formula  symmetry  system  theory  minimum direct gap minus fundamental gap (G0W0 on HSE06) [eV]
LaYScAlO6  #77  start: HSE06  G₀W₀@HSE06  0.00